{"formula": "LaNi2Zn5", "case": "(010) thin film, about 7 Å thick (on the ordered crystal's own axes), with Cd for the outermost Zn", "xc": "PBEsol", "mean nearest-neighbour distance [angstrom]": 2.518, "thickness t measured between outermost atomic centres [angstrom]": 6.694, "separation between a replacement atom and the closest atom in the rest of the thin film [angstrom]": 2.616}
{"formula": "PtIn2", "case": "(101) film, about 11 Å thick, with Ga for the outermost In", "xc": "PBEsol", "mean nearest-neighbour distance [angstrom]": 2.669, "thickness t measured between outermost atomic centres [angstrom]": 8.614, "separation between a replacement atom and the closest atom in the rest of the thin film [angstrom]": 2.524}
{"formula": "GdPtP", "case": "(11-20) thin film, about 10 Å thick, with Y for the outermost Gd", "xc": "PBEsol", "mean nearest-neighbour distance [angstrom]": 2.544, "thickness t measured between outermost atomic centres [angstrom]": 8.452, "separation between a replacement atom and the closest atom in the rest of the thin film [angstrom]": 2.911}
{"formula": "NaO2", "sg": "Pa-3", "case": "(001) surface, 10.9 Å film", "xc": "r2SCAN", "mean nearest-neighbour distance [angstrom]": 1.663, "extent of the slab's atomic coordinates along the surface normal [angstrom]": 6.997, "smallest interatomic separation [angstrom]": 1.348}
{"formula": "Co4PtNi8", "sg": "C2/m", "case": "(100) surface, 7.8 Å film", "xc": "r2SCAN", "mean nearest-neighbour distance [angstrom]": 2.408, "extent of the slab's atomic coordinates along the surface normal [angstrom]": 7.249, "smallest interatomic separation [angstrom]": 2.341}
{"formula": "Ag2GeSSe2(100) surface", "sg": "Cmc21, orthorhombic", "case": "12.1 Å film", "xc": "HSE06", "mean nearest-neighbour distance [angstrom]": 2.400, "extent of the slab's atomic coordinates along the surface normal [angstrom]": 10.29, "smallest interatomic separation [angstrom]": 2.293}
{"formula": "ZrTi2Sn2S10", "sg": "C2/m, monoclinic", "case": "nanosheet, 1 layer", "xc": "r2SCAN+D3(BJ)", "mean nearest-neighbour distance [angstrom]": 2.462, "thickness t measured between outermost atomic centres [angstrom]": 3.056, "lattice parameter a [angstrom]": 3.570, "b [angstrom]": 31.18}
{"formula": "PdNiCu4", "case": "(110) thin film, about 9 Å thick, with Au for the outermost Cu", "xc": "PBEsol", "mean nearest-neighbour distance [angstrom]": 2.458, "thickness t measured between outermost atomic centres [angstrom]": 8.150, "separation between a replacement atom and the closest atom in the rest of the thin film [angstrom]": 2.418}
{"formula": "CrAu8Ag2", "sg": "P-1", "case": "(001) surface, 15.1 Å film", "xc": "PBEsol", "remark": "not the ground state", "mean nearest-neighbour distance [angstrom]": 2.787, "extent of the slab's atomic coordinates along the surface normal [angstrom]": 14.03, "smallest interatomic separation [angstrom]": 2.727}
{"formula": "Ga4BP5(11-20) surface", "sg": "R3m, rhombohedral", "case": "3.7 Å film", "xc": "HSE06", "mean nearest-neighbour distance [angstrom]": 2.162, "extent of the slab's atomic coordinates along the surface normal [angstrom]": 2.491, "smallest interatomic separation [angstrom]": 1.863}
{"formula": "UB2C", "sg": "Pmma", "case": "(001) surface, 12.2 Å film", "xc": "r2SCAN", "mean nearest-neighbour distance [angstrom]": 1.735, "extent of the slab's atomic coordinates along the surface normal [angstrom]": 10.78, "smallest interatomic separation [angstrom]": 1.473}
{"formula": "Sn4PSe3(100) surface", "sg": "I4/mmm, tetragonal", "case": "11.6 Å film", "xc": "r2SCAN", "mean nearest-neighbour distance [angstrom]": 2.726, "extent of the slab's atomic coordinates along the surface normal [angstrom]": 8.851, "smallest interatomic separation [angstrom]": 2.605}
{"formula": "Sc3AsSe2(010) surface", "sg": "C2/m, monoclinic", "case": "11.5 Å film", "xc": "r2SCAN", "mean nearest-neighbour distance [angstrom]": 2.677, "extent of the slab's atomic coordinates along the surface normal [angstrom]": 10.03, "smallest interatomic separation [angstrom]": 2.614}
{"formula": "V2ZnN(11-20) surface", "sg": "R-3m, rhombohedral", "case": "7.1 Å film", "xc": "r2SCAN", "mean nearest-neighbour distance [angstrom]": 2.092, "extent of the slab's atomic coordinates along the surface normal [angstrom]": 6.075, "smallest interatomic separation [angstrom]": 1.850}
{"formula": "CsGaCl3", "sg": "P-1", "case": "(010) surface, 6.6 Å film", "xc": "PBEsol", "mean nearest-neighbour distance [angstrom]": 2.458, "extent of the slab's atomic coordinates along the surface normal [angstrom]": 4.788, "smallest interatomic separation [angstrom]": 2.206}
{"formula": "Fe3Ir(100) surface", "sg": "Pmmn, orthorhombic", "case": "4.0 Å film", "xc": "PBEsol", "mean nearest-neighbour distance [angstrom]": 2.462, "extent of the slab's atomic coordinates along the surface normal [angstrom]": 2.319, "smallest interatomic separation [angstrom]": 2.436}
{"formula": "TaFeRhZn(110) surface", "sg": "F-43m, cubic", "case": "4.2 Å film", "xc": "r2SCAN", "mean nearest-neighbour distance [angstrom]": 2.494, "extent of the slab's atomic coordinates along the surface normal [angstrom]": 2.479, "smallest interatomic separation [angstrom]": 2.460}
{"formula": "MoCuAl4(101) surface", "sg": "P4/mmm, tetragonal", "case": "13.5 Å film", "xc": "r2SCAN", "mean nearest-neighbour distance [angstrom]": 2.432}
{"formula": "M-fergusonite TbNbO4(010) surface", "case": "5.5 Å film", "xc": "PBEsol", "mean nearest-neighbour distance [angstrom]": 1.906, "extent of the slab's atomic coordinates along the surface normal [angstrom]": 4.630, "smallest interatomic separation [angstrom]": 1.834}
{"formula": "Ba2Y2Ge2O", "sg": "I4/mmm", "case": "(100) surface, 11.6 Å film", "xc": "r2SCAN", "mean nearest-neighbour distance [angstrom]": 2.740, "extent of the slab's atomic coordinates along the surface normal [angstrom]": 9.470, "smallest interatomic separation [angstrom]": 2.210}
{"formula": "Al2Se3", "sg": "P3m1", "case": "sheet, 1 layer", "xc": "r2SCAN+D3(BJ)", "mean nearest-neighbour distance [angstrom]": 2.395, "thickness t measured between outermost atomic centres [angstrom]": 6.199, "lattice parameter a [angstrom]": 3.748}
{"formula": "Co2Pt2NiAl(110) surface", "sg": "P4mm, tetragonal", "case": "7.6 Å film", "xc": "r2SCAN", "mean nearest-neighbour distance [angstrom]": 2.498, "extent of the slab's atomic coordinates along the surface normal [angstrom]": 6.121, "smallest interatomic separation [angstrom]": 2.338}
{"formula": "Ir2CoGe4(001) surface", "sg": "C2/m, monoclinic", "case": "11.1 Å film", "xc": "r2SCAN", "mean nearest-neighbour distance [angstrom]": 2.364, "extent of the slab's atomic coordinates along the surface normal [angstrom]": 8.612, "smallest interatomic separation [angstrom]": 2.337}
{"formula": "LaPd4Sn2(101) surface", "sg": "I4/mcm, tetragonal", "case": "8.8 Å film", "xc": "r2SCAN", "mean nearest-neighbour distance [angstrom]": 2.691, "extent of the slab's atomic coordinates along the surface normal [angstrom]": 8.130, "smallest interatomic separation [angstrom]": 2.609}
{"formula": "PtGaSi(100) surface", "sg": "P4/nmm, tetragonal", "case": "10.2 Å film", "xc": "r2SCAN", "mean nearest-neighbour distance [angstrom]": 2.471, "extent of the slab's atomic coordinates along the surface normal [angstrom]": 8.256, "smallest interatomic separation [angstrom]": 2.374}
{"formula": "Ta8Ni(110) surface", "sg": "I4/mmm, tetragonal", "case": "6.7 Å film", "xc": "r2SCAN", "mean nearest-neighbour distance [angstrom]": 2.738, "extent of the slab's atomic coordinates along the surface normal [angstrom]": 4.420, "smallest interatomic separation [angstrom]": 2.668}
{"formula": "Mn3Sb2(10-11) surface", "sg": "R-3m, rhombohedral", "case": "4.5 Å film", "xc": "PBEsol", "remark": "doubtful", "mean nearest-neighbour distance [angstrom]": 2.503, "extent of the slab's atomic coordinates along the surface normal [angstrom]": 3.854, "smallest interatomic separation [angstrom]": 2.406}
{"formula": "Ni3B(100) surface", "sg": "Cmcm, orthorhombic", "case": "4.1 Å film", "xc": "r2SCAN", "mean nearest-neighbour distance [angstrom]": 1.987, "extent of the slab's atomic coordinates along the surface normal [angstrom]": 2.672, "smallest interatomic separation [angstrom]": 1.948}
{"formula": "Ca2Ir2InSn3(010) surface", "sg": "Cm, monoclinic", "case": "4.3 Å film", "xc": "r2SCAN", "mean nearest-neighbour distance [angstrom]": 2.686, "extent of the slab's atomic coordinates along the surface normal [angstrom]": 3.781, "smallest interatomic separation [angstrom]": 2.607}
{"formula": "Ba2Ag3In6", "sg": "P-62m", "case": "(10-10) surface, 14.9 Å film", "xc": "r2SCAN", "mean nearest-neighbour distance [angstrom]": 2.921, "extent of the slab's atomic coordinates along the surface normal [angstrom]": 12.32, "smallest interatomic separation [angstrom]": 2.666}
{"formula": "Ag3InSn2(010) surface", "sg": "Cmcm, orthorhombic", "case": "12.8 Å film", "xc": "r2SCAN", "mean nearest-neighbour distance [angstrom]": 2.850, "extent of the slab's atomic coordinates along the surface normal [angstrom]": 12.39, "smallest interatomic separation [angstrom]": 2.792}
{"formula": "Fe5C2", "sg": "C2/c", "case": "(001) surface, 9.7 Å film", "xc": "PBEsol", "mean nearest-neighbour distance [angstrom]": 1.938, "extent of the slab's atomic coordinates along the surface normal [angstrom]": 8.732, "smallest interatomic separation [angstrom]": 1.883}